DFT results

| compound | space group | method | Mn 3d electron count per atom (filled states) | mean energy of the filled manganese 3d states measured from the valence band edge [eV] | Ga 4s electron count per atom (filled states) | mean energy of the filled gallium 4s states measured from the valence band edge [eV] | Ga 4p electron count per atom (filled states) | mean energy of the filled gallium 4p states measured from the valence band edge [eV] |
|---|---|---|---|---|---|---|---|---|
| Mn2Ga4O9 | C2/c | r2SCAN+U | 4.9 | -3.81 | 0.5 | -6.81 | 0.7 | -4.82 |